EuGa2Al2 in I4/mmm, (100) surface, 4.2 Å film
functional: HSE06
net magnetization: 1.53 Bohr magnetons per atom

PtCo₄Fe, film with its surfaces parallel to the (101̄0) planes, approx. thickness 10 Å, Ni instead of the outermost Co
functional: HSE06
net magnetization: 1.64 Bohr magnetons per atom

NiCsBr₃(112̄0) in P6₃/mmc, No. 194, 11.1 Å thick layer
functional: r2SCAN+rVV10
net magnetization: 0.40 Bohr magnetons per atom

MnS₂ in R3̄m, No. 166, free-standing 2D crystal, layer count 4
functional: LDA
net magnetization: 0.81 Bohr magnetons per atom

Ni₅Mn(010) in Cmmm, No. 65, 10.5 Å thick layer
functional: r2SCAN
net magnetization: 1.22 Bohr magnetons per atom

Pd₃Co₅ in Amm2, No. 38
functional: PBEsol
net magnetization: 1.25 Bohr magnetons per atom

Ni₂PtRh in P4mm, No. 99
functional: PBEsol
remark: doubtful
net magnetization: 0.35 Bohr magnetons per atom

Rh₃Ir₄Fe(010) in C2/m, No. 12, 5.4 Å thick layer
functional: optB88-vdW
net magnetization: 0.35 Bohr magnetons per atom

FeCoNi3 in Cmcm, (001) surface, 5.2 Å film
functional: r2SCAN
net magnetization: 1.45 Bohr magnetons per atom

In2Ga2ZnCuO8 in Pm
functional: LDA
net magnetization: 0.07 Bohr magnetons per atom

MnSrCs₂Br₆ in P3̄m1, No. 164
functional: r2SCAN
net magnetization: 0.50 Bohr magnetons per atom

TiLiTe₂(101̄0) in P3̄m1, No. 164, 10.1 Å thick layer
functional: PBEsol
net magnetization: 0.12 Bohr magnetons per atom

Ir₂EuSi₂(100) in I4/mmm, No. 139, 4.1 Å thick layer
functional: HSE06
net magnetization: 1.39 Bohr magnetons per atom

FeYGe(100) in I4/mmm, No. 139, 8.0 Å thick layer
functional: HSE06
net magnetization: 0.73 Bohr magnetons per atom

MnAl3 in P42/mnm
functional: LDA
net magnetization: 0.18 Bohr magnetons per atom

NbTaV₂O₈(010) in Immm, No. 71, 9.8 Å thick layer
functional: r2SCAN
net magnetization: 0.33 Bohr magnetons per atom

ScTbGe(001) in I4/mmm, No. 139, 7.7 Å thick layer
functional: PBEsol
net magnetization: 1.88 Bohr magnetons per atom

NiTa₂S₄ in P3̄m1, No. 164, free-standing 2D crystal, 1 ML
functional: PBEsol+SOC
net magnetization: 0.07 Bohr magnetons per atom

PtSmSi in I4₁md, No. 109
functional: PBEsol+U
net magnetization: 1.81 Bohr magnetons per atom

MnLiF₄ in P2₁/c, No. 14
functional: PBEsol
net magnetization: 0.67 Bohr magnetons per atom

VMoWSe₆ in Cm, No. 8, free-standing 2D crystal, 1 ML
functional: BEEF-vdW
net magnetization: 0.11 Bohr magnetons per atom

NiCo₃Ti₈ in C2/m, No. 12
functional: PBEsol
remark: doubtful: it relaxed to a cell whose proportions differ from the given one's by over 8%
net magnetization: 0.02 Bohr magnetons per atom

FeNbSe₂ in P2₁/c, No. 14, free-standing 2D crystal, 1 ML
functional: rVV10
net magnetization: 0.46 Bohr magnetons per atom

Sn₂Al₃CoZr₃(101̄0) in P6̄2m, No. 189, 18.1 Å thick layer
functional: HSEsol
net magnetization: 0.12 Bohr magnetons per atom

K2Pd2CoS4 in Fmmm, (110) surface, 5.3 Å film
functional: r2SCAN
net magnetization: 0.33 Bohr magnetons per atom

ReSrF₆ in Fm3̄m, No. 225
functional: HSE06
net magnetization: 0.38 Bohr magnetons per atom

AuPd₈Fe₂ in C2/m, No. 12
functional: HSE06
net magnetization: 0.85 Bohr magnetons per atom

Ir₂CaO₆(112̄0) in P3̄1m, No. 162, 7.9 Å thick layer
functional: PBEsol
net magnetization: 0.00 Bohr magnetons per atom

U2Fe2Sn in P4/mbm, (100) surface, 3.6 Å film
functional: vdW-DF-cx+SOC
net magnetization: 0.59 Bohr magnetons per atom

AlGa₂Mn₃ in Cmmm, No. 65
functional: GAM
net magnetization: 1.46 Bohr magnetons per atom

Co₅IrSc₆ in Cmmm, No. 65
functional: r2SCAN
net magnetization: 0.11 Bohr magnetons per atom

NiCoLa₂O₆(112̄0) in R3̄, No. 148, 10.9 Å thick layer
functional: HSE12s
remark: doubtful: the run may have ended in a false, metastable or unconverged electronic or spin state
net magnetization: 0.20 Bohr magnetons per atom